Crystal  Space group  Case  Method  Remark  Result
lithium molybdenum nitride Li5Mo7N12  Cmc21, No. 36  neutral vacancy on the nitrogen sublattice  r²SCAN  -  change of the net moment by a vacancy 0.00 μB
thorium nickel arsenide Th3Ni3As4  I-43d, No. 220  -  r2SCAN+rVV10  -  computed band gap 1.07 eV
tantalum germanide Ta5Ge6  P-1, No. 2  no spin  r²SCAN  -  volume 17.3 Å³/atom
Sr2RuTaO6  P21/c  -  r²SCAN  -  density 7.29 g/cm³; energy above competing phases 13 meV/atom; cohesive energy 6.24 eV/atom
chromium rhenium nitride CrRe3N2  Amm2, No. 38  compare: mixture  RPBE against the same mixture relaxed again  -  energy in RPBE above the mixture of its competing phases 21 meV per atom
SnCa7Ge12O32  Cm, No. 8  gap: HSE06, wavelength: 589, thickness: 500  r2SCAN with independent particles and HSE06's gap, at long wavelengths  -  long-wave refractive index by independent particles 1.87; long-wave birefringence by independent particles 0.030
Li2TiSnO10As2  P21/m, No. 11  (001) slab, against: Si  HSE06, as a correction to r2SCAN+rVV10  from the mean of two faces 0.6 eV apart; about 1.2 eV more on a face of like energy  ionisation energy by HSE06 7.85 eV; electron affinity by HSE06 3.11 eV
magnesium titanium rhenium nitride Mg4Ti15ReN20  P2/m, No. 10  -  r²SCAN  -  formation energy -1.67 eV/atom
NaCa3CeV3O13  P21  -  r2SCAN+U  -  volume 13.6 Å³/atom
AlB2-type MnB2  P6/mmm  face: (0 0 1)  r2SCAN+rVV10  -  mean surface energy of the equilibrium shape 2.08 J/m²; flatness of the equilibrium shape 1.15; elongation of the equilibrium shape 1; sphericity of the equilibrium shape 0.90; formation energy of a 5 nm particle -0.218 eV per atom; share of the equilibrium shape on {0001} 3 %
SrLaAlZrO6  R3  (10-14) surface  r²SCAN  -  surface energy 1.37 J/m2
TiCaTeO6  P21/c, No. 14  (113) slab  r²SCAN  -  surface energy 1.06 J/m2